Calculated properties

[r²SCAN] Cu solute at the fcc Rh Σ5 (001) twist grain boundary, substituted for the most compressed Rh atom, one solute atom per 0.72 nm² of grain boundary (remark: this method missed its lab check): energy change on moving the solute from a substitutional site in bulk Rh to the segregation site = -0.18 eV
[r²SCAN] silicon at the coincidence-lattice interface of rhodium (111) with the nitrogen-terminated (111) face of TiN, on the most strongly compressed Rh site, 1.00 nm²/solute, 16:13 matched surface cells, rotated 13.9°, TiN strained by -0.4%/-0.4% (remark: not checked against measurements; an idealized interface, with no sites tried inside the TiN): energy change on moving the solute from a substitutional site in bulk Rh to the segregation site = -0.16 eV
[r²SCAN] Mn segregant at the coincidence interface between Rh(111) and β-Si₃N₄(0001), substitutional on Rh (1.1 Å from the interface plane, one solute per 1.56 nm²), 25:3 commensurate cells, misorientation 30°, Si₃N₄ strains 2% and 2% (remark: not checked against measurements; an idealized interface, with no sites tried inside the Si3N4): energy change on moving the solute from a substitutional site in bulk Rh to the segregation site = -0.32 eV
[PBEsol] titanium at the coincidence-lattice interface of rhodium (111) with the tantalum-terminated (0001) face of WC-type TaN, one solute per 1.00 nm² of interface, lattice-matched at 16:13 surface cells with a 13.9° twist, mismatch strain of 1.5% and 1.5% taken up by TaN (remark: not checked against measurements; an idealized interface, with no sites tried inside the TaN): energy change on moving the solute from a substitutional site in bulk Rh to the most stable segregation site = 0.13 eV